Simulation summary

Calculations on (100) cleavage through a layer of interstitial H in Mo in Im-3m, No. 229 (hydrogen sheet concentration 2.52/nm², equivalent to 1 in every 4 primitive planar cells, neutral supercell, split at an interlayer distance of 1.58 Å) with r2SCAN meta-GGA (remark: r2SCAN probably overstates the clean faces' magnetism) yield a rigid separation energy (rigidly separated, far apart) of 6.893 J/m².
Calculations on cleavage through a sheet of Al on Mo sites in the (001) plane of MoSi2 in I4/mmm (C11b structure, 2.44 Al per nm² or 1 per 4 primitive cells of the plane, neutral cell, cut between atomic planes 1.33 Å apart, with Si outermost on both sides) with r2SCAN meta-GGA yield a rigid separation energy (at a rigid opening of 0.25 Å) of 0.367 J/m², a rigid separation energy (at a rigid opening of 0.45 Å) of 0.947 J/m², a rigid separation energy (at a rigid opening of 0.54 Å) of 1.232 J/m², a rigid separation energy (at a rigid opening of 0.65 Å) of 1.580 J/m², a rigid separation energy (at a rigid opening of 0.9 Å) of 2.321 J/m² and a rigid separation energy (at a rigid opening of 1.4 Å) of 3.382 J/m².
Calculations on cleavage through a sheet of Ga on Si sites in the (111) plane of CoSi2 in Fm-3m (fluorite-type structure, 2.05 Ga per nm² or 1 per 4 primitive cells of the plane, neutral cell, cut between atomic planes 1.53 Å apart, with Si outermost on both sides) with r2SCAN meta-GGA yield a rigid separation energy (rigidly separated, far apart) of 3.348 J/m².
With r2SCAN meta-GGA, we obtain for (100) cleavage through a layer of interstitial H in TiN in Fm-3m, No. 225 (H coverage 2.79 nm⁻², i.e. 1 per 4 surface primitive cells, neutral supercell, 2.12 Å interplanar spacing at the cut, both fracture faces terminated by Ti and N) a rigid separation energy (at a rigid opening of 2.2 Å) of 2.859 J/m² and a rigid separation energy (rigidly separated, far apart) of 3.191 J/m².